Compound, System, Method, Remark, Result
diamond (C), "substitutional Se impurity, +1 charge state with 1 unpaired e⁻, excluding scattering by free carriers", r2SCAN + T-matrix and Boltzmann transport, this method missed its lab check on dopants that give free carriers; leaves out scattering by the defect's spin or reorientation, critical defect density nc for a 10% loss of lattice thermal conductivity (LTC) at room temperature 7.1e+17 per cm³; critical defect density nc for a 50% loss of lattice thermal conductivity (LTC) at room temperature 1.1e+19 per cm³
elementary step *CH₃CH(CH₃)NC(CH₂)NCH(CH₂)CH₂ → *CH₃C(CH₃)NC(CH₂)NCH(CH₂)CH₂ + *H on the Ni/Si-terminated (010) facet of NiSi in the cell setting with b < a < c, -, r2SCAN+rVV10//rev-vdW-DF2, not checked against measurements, "surface reaction energy ΔE, each adsorbate in its own cell 0.15 eV"
hexagonal BN, "B vacancy next to O substituting for N, at the measured lattice, charge 0, spin 1, about C2v symmetry, nucleus: O with 2 B at 1.38 Å, part of the defect, 2.76 Å from the atom with the most spin", r2SCAN on HSE06 geometries, in a test radical the isotropic part was over 25% off the all-electron value, isotropic part of the ¹⁷O hyperfine tensor -22.3 MHz; ¹⁷O dipolar hyperfine coupling T (A∥ = a_iso + 2T) -4.07 MHz
"Y₂O₃(111) (bixbyite, fluorinated, 3.1 bridging F/nm²)", "etch step *YF + HCl(g) → *YF-Cl + H (on 1 O), where Cl is shared with Y and Y (HCl splitting its H-Cl bond), at a site with one Y that starts bonded to O at 2.21, O at 2.27, O at 2.30, O at 2.32, O at 2.34 and F at 2.40 Å, 1.94 nm² cell", RPBE//r2SCAN+rVV10, not checked against measurements, relative energy of the product (separated reactants = 0) -1.14 eV